Simulation summary

Compound; Symmetry; Theory; Result
SrNpO8Se2; P-1; r2SCAN shifted to the HSE06 gap; "long-wavelength refractive index 1.83; ε∞ 3.36; real part of the complex refractive index at 589 nm 1.87; zero-frequency electronic birefringence Δn(0) 0.074; optical anisotropy Δn (589 nm) 0.091; Abbe number 27"
Cu3SbTe4; I-42m; r2SCAN+rVV10; "CIELAB lightness L* 69; CIELAB a* (+ red, − green) 1; yellowness (b*) 4; chroma C* 5"
RhMoZr2; Fm-3m; DFT (r2SCAN); "Zr 4d orbital occupancy per atom 2.9; occupied Zr 4d band centre relative to EF -1.99 eV; Mo 4d orbital occupancy per atom 5.6; occupied Mo 4d band centre relative to EF -1.24 eV; Rh 4d orbital occupancy per atom 8.2; occupied Rh 4d band centre relative to EF -2.86 eV"
La2PS; R-3m; r2SCAN+rVV10; "Vzz(S) -0.64 ×10²¹ V/m²; ηQ(S) 0.00; absolute value of eQV_zz/h at the sulfur nucleus 1.08 MHz; highest ν_NQR(S) 0.539 MHz"